DFT results

face-centered cubic Ir / r2SCAN / electrons per atom (filled shells, Ir 5d): 7.8 / band centre from the Fermi level (filled shells, Ir 5d): -4.02 eV
PaOAt3 (C2/m) / r²SCAN+rVV10 / electrons per atom (filled shells, At 6p): 5.0 / band centre from the valence band top (filled shells, At 6p): -1.76 eV
CaLa4Pt4 (I4/m) / r2SCAN / electrons per atom (filled shells, La 5d): 2.1 / band centre from the Fermi level (filled shells, La 5d): -2.72 eV / electrons per atom (filled shells, La 4f): 0.2 / band centre from the Fermi level (filled shells, La 4f): -2.69 eV / electrons per atom (filled shells, Pt 5d): 9.0 / band centre from the Fermi level (filled shells, Pt 5d): -3.52 eV
C24H20N2O12 (P-1) / r²SCAN+rVV10 / electrons per atom (filled shells, N 2p): 4.0 / band centre from the valence band top (filled shells, N 2p): -7.10 eV
Ga2AgCuCa (I-4m2) / r2SCAN / electrons per atom (filled shells, Cu 3d): 9.7 / band centre from the Fermi level (filled shells, Cu 3d): -3.02 eV / electrons per atom (filled shells, Ag 4d): 9.7 / band centre from the Fermi level (filled shells, Ag 4d): -5.45 eV / electrons per atom (filled shells, Ga 4s): 1.4 / band centre from the Fermi level (filled shells, Ga 4s): -6.53 eV
LaPd3Pt2 (P6/mmm) / r2SCAN / electrons per atom (filled shells, La 5d): 1.9 / band centre from the Fermi level (filled shells, La 5d): -2.91 eV / electrons per atom (filled shells, La 4f): 0.2 / band centre from the Fermi level (filled shells, La 4f): -2.00 eV / electrons per atom (filled shells, Pd 4d): 9.2 / band centre from the Fermi level (filled shells, Pd 4d): -2.81 eV
BaP2TeO8 (R32) / r2SCAN / electrons per atom (filled shells, Ba 5p): 6.0 / band centre from the valence band top (filled shells, Ba 5p): -10.75 eV / electrons per atom (filled shells, P 3p): 1.1 / band centre from the valence band top (filled shells, P 3p): -5.36 eV / electrons per atom (filled shells, Te 5s): 1.8 / band centre from the valence band top (filled shells, Te 5s): -8.66 eV
C28H26N4O8 (P-1) / r²SCAN+rVV10 / electrons per atom (filled shells, N 2p): 3.6 / band centre from the valence band top (filled shells, N 2p): -3.97 eV
Ru18Co2Ti9B8 (P4/mbm) / r2SCAN / electrons per atom (filled shells, B 2p): 2.5 / band centre from the Fermi level (filled shells, B 2p): -4.33 eV
Mg3(OH)2F4 (Pnnm) / r2SCAN / electrons per atom (filled shells, O 2p): 5.3 / band centre from the valence band top (filled shells, O 2p): -1.44 eV / electrons per atom (filled shells, H 1s): 0.3 / band centre from the valence band top (filled shells, H 1s): -4.50 eV / electrons per atom (filled shells, F 2p): 5.8 / band centre from the valence band top (filled shells, F 2p): -2.71 eV
TiIrGa5 (P4/mmm) / r2SCAN / electrons per atom (filled shells, Ga 4p): 2.1 / band centre from the Fermi level (filled shells, Ga 4p): -4.48 eV
PaLaBa2As4 (P2/m) / r²SCAN+rVV10 / electrons per atom (filled shells, Pa 5f): 1.6 / band centre from the valence band top (filled shells, Pa 5f): -0.98 eV / electrons per atom (filled shells, As 4s): 1.6 / band centre from the valence band top (filled shells, As 4s): -9.49 eV / electrons per atom (filled shells, As 4p): 4.1 / band centre from the valence band top (filled shells, As 4p): -1.54 eV